At the r²SCAN-D4//ωB97X-D3(BJ) level, the removal of one iodine atom from an isolated AlFI$_{2}$ molecule to leave AlFI (remark: not checked against measurements) shows a dissociation energy at 0 K of 3.33 eV. According to ωB97M-V//ωB97X-D3(BJ), the unimolecular gas-phase decomposition of Mo(NH$_{2}$)$_{2}$ to Mo(NH$_{2}$) + NH$_{2}$ (remark: not checked against measurements; a structure keeps a stray imaginary mode) has a dissociation energy at 0 K of 3.60 eV. At the PBE0-D3(BJ)//ωB97X-D3(BJ) level, the gas-phase dissociation RuCp(dmpd) → Ru(dmpd) + Cp (dmpd: 2,4-dimethylpentadienyl) (remark: not checked against measurements) shows a dissociation energy at 0 K of 5.25 eV. At the ωB97M-V//ωB97X-D3(BJ) level, the gas-phase dissociation Te(vinyl)2 → Te(vinyl) + C2H3 (remark: not checked against measurements) shows a dissociation energy at 0 K of 2.57 eV. According to CCSD(T)//ωB97X-D3(BJ), the removal of one hydrogen atom from an isolated SeH(SiH$_{3}$) molecule to leave Se(SiH$_{3}$) (remark: not checked against measurements) has a dissociation energy at 0 K of 3.27 eV. At the CCSD(T)//ωB97X-D3(BJ) level, the dissociation of RuCl3Br into RuCl2Br and Cl in the gas phase (remark: not checked against measurements; some of this molecule's thresholds have a large triples correction; a ground state's spin is unsure) shows a dissociation energy at 0 K of 2.39 eV. At the B2GP-PLYP-D3(BJ)//ωB97X-D3(BJ) level, the gas-phase dissociation Te(OH)(OEt) → Te(OEt) + OH (remark: not checked against measurements) shows a dissociation energy at 0 K of 2.82 eV. At the PBE0-D3(BJ)//ωB97X-D3(BJ) level, the gas-phase dissociation ZnCl2(SMe2) → ZnCl(SMe2) + Cl (remark: not checked against measurements) shows a dissociation energy at 0 K of 4.53 eV. At the CCSD(T)//ωB97X-D3(BJ) level, the removal of one chlorine atom from an isolated HfCl$_{2}$ molecule to leave HfCl (remark: not checked against measurements; spin-contaminated) shows a dissociation energy at 0 K of 5.16 eV. At the CCSD(T)//ωB97X-D3(BJ) level, the gas-phase dissociation MgH(NEtMe) → Mg(NEtMe) + H (remark: not checked against measurements) shows a dissociation energy at 0 K of 3.00 eV. At the PBE0-D3(BJ)//ωB97X-D3(BJ) level, the gas-phase dissociation AsCl2(NEt2) → AsCl(NEt2) + Cl (remark: not checked against measurements) shows a dissociation energy at 0 K of 3.30 eV. At the B2GP-PLYP-D3(BJ)//ωB97X-D3(BJ) level, the gas-phase dissociation Sn(O)Me → SnMe + O (remark: not checked against measurements) shows a dissociation energy at 0 K of 3.49 eV. At the B2GP-PLYP-D3(BJ)//ωB97X-D3(BJ) level, the unimolecular gas-phase decomposition of (CF$_{3}$)$_{2}$CO to CF$_{3}$CO + CF$_{3}$ (parent molecule: hexafluoroacetone) (remark: not checked against measurements) shows a dissociation energy at 0 K of 3.36 eV. According to r²SCAN-D4//ωB97X-D3(BJ), the removal of one hydrogen atom from an isolated TaHCl molecule to leave TaCl (remark: not checked against measurements; includes a large, rough spin-orbit shift; a ground state's spin is unsure) has a dissociation energy at 0 K of 3.16 eV. According to B2GP-PLYP-D3(BJ)//ωB97X-D3(BJ), the gas-phase dissociation Ti(NH2)(NMe2)2 → Ti(NH2)(NMe2) + NMe2 (remark: not checked against measurements; a structure keeps a stray imaginary mode) has a dissociation energy at 0 K of 3.65 eV. At the r²SCAN-D4//ωB97X-D3(BJ) level, the removal of one hydrogen atom from an isolated FeH(CO) molecule to leave Fe(CO) (remark: not checked against measurements; a ground state's spin is unsure) shows a dissociation energy at 0 K of 3.11 eV. According to ωB97M-V//ωB97X-D3(BJ), the gas-phase dissociation GaF3(NCMe) → GaF2(NCMe) + F (NCMe: acetonitrile) (remark: not checked against measurements) has a dissociation energy at 0 K of 5.59 eV. According to r²SCAN-D4//ωB97X-D3(BJ), the gas-phase dissociation SnH2(NMe2) → SnH(NMe2) + H (remark: not checked against measurements) has a dissociation energy at 0 K of 1.59 eV. At the B2GP-PLYP-D3(BJ)//ωB97X-D3(BJ) level, the gas-phase dissociation SiCpCl2 → SiCl2 + Cp (remark: not checked against measurements) shows a dissociation energy at 0 K of 1.38 eV. According to PBE0-D3(BJ)//ωB97X-D3(BJ), the gas-phase dissociation TiCl4(NCMe) → TiCl4 + MeCN (NCMe: acetonitrile) (remark: not checked against measurements) has a dissociation energy at 0 K of 0.40 eV. According to r²SCAN-D4//ωB97X-D3(BJ), the gas-phase dissociation Si(tBu)F2 → SiF2 + tBu (remark: not checked against measurements) has a dissociation energy at 0 K of 1.47 eV. According to ωB97M-V//ωB97X-D3(BJ), the gas-phase dissociation MoCpH(CO)2 → MoH(CO)2 + Cp (remark: not checked against measurements; a ground state's spin is unsure) has a dissociation energy at 0 K of 4.36 eV. According to B2GP-PLYP-D3(BJ)//ωB97X-D3(BJ), the gas-phase dissociation Si(OMe)3(OAc) → Si(OMe)3 + OAc (remark: not checked against measurements) has a dissociation energy at 0 K of 5.38 eV. At the CCSD(T)//ωB97X-D3(BJ) level, the gas-phase dissociation SiH3(NMe2) → SiH3 + NMe2 (remark: not checked against measurements) shows a dissociation energy at 0 K of 3.83 eV.